First-principles data

Cd3 Mg1 O8 Sn2 (Pm, monoclinic) was studied in DFT (LDA) (remark: doubtful: it includes the strain energy of another functional's geometry), where its ΔH_mix relative to Cd₂SnO₄ (Pbam) and Mg₂SnO₄ (Pbam) equals 13.89 meV/atom.